DFT results

GaN (gallium nitride), iron at an interstitial site (Fe_i), charge +3, spin 5/2, about C3v symmetry, nucleus: Ga with 4 N at 1.88 to 2.06 Å and 1 Fe at 2.54 Å, 2.54 Å from the atom with the most spin, mean of 3 alike
functional: HSE06 hybrid DFT
remark: the isotropic part lacks core polarization
gallium-69 contact hyperfine constant: -7.46 MHz
⁶⁹Ga anisotropic hyperfine parameter b (A∥ = a + 2b): -0.52 MHz

elementary step MoO(OH)Cl2* + * → MoOCl2* + OH* on Mo(110)
functional: optB88-vdW//rev-vdW-DF2
remark: the same calculation in rev-vdW-DF2 missed its lab check; the saddle has no imaginary mode on a rigid slab; further bonds break past the saddle
intrinsic activation energy of the surface step, from the adsorbed reactant: 0.46 eV

Cl on O's site in amorphous Ga2O3, mean over sites
functional: r2SCAN meta-GGA
remark: a learned potential made the glass; not checked against measurements
(-/+) thermodynamic transition level below the conduction band edge: -0.19 eV

freestanding (001)-oriented ZrO2 thin film 6 cation layers thick, cut from the ferroelectric orthorhombic Pca2_1 phase, polar c axis, 1×2 supercell, 1 OH⁻ adsorbed on the positive surface and as many H⁺ on the negative surface per 53 Å² cell
functional: r2SCAN+rVV10
remark: not checked against measurements
mean bond distance to the cations for 2-coordinate OH on the negatively polarised face: 2.20 Å
⟨q_Bader⟩ for OH coordinated by 2 cations on the negative polar face: -0.71 e